Crystal	Space group	Theory	V/N [Å^3/atom]
monoclinic W<sub>2</sub>NbS<sub>4</sub>Te<sub>2</sub>	No. 8	optB88-vdW	22